First-principles data

formula	symmetry	theory	rigidity modulus [GPa]	modulus of elasticity [GPa]
cubic Zn3As2Se6	No. 217	r²SCAN	15	39
cubic MgZn3O4	No. 215	r²SCAN	43	118
hexagonal NaBO2	No. 176	r²SCAN	13	35
orthorhombic NaLi2Ba3Ag2Po2Te6	No. 35	r2SCAN+rVV10	17	45
monoclinic CaYCrTcO6	No. 4	r2SCAN+U	96	247
monoclinic Zr2P4O13S	No. 5	r2SCAN+rVV10	46	114
Rb2TlBi3	P-3m1	r2SCAN+rVV10	9	22
monoclinic BeSiSe3	No. 9	r²SCAN	31	74
orthorhombic Zn4Sb2Te3	No. 17	r2SCAN+rVV10	23	59
cubic Pt3Bi2S2	No. 199	r²SCAN	13	36
TlAgS2	I-42d	r2SCAN+rVV10	12	33
monoclinic Mo4O11F	No. 7	r2SCAN+U	44	94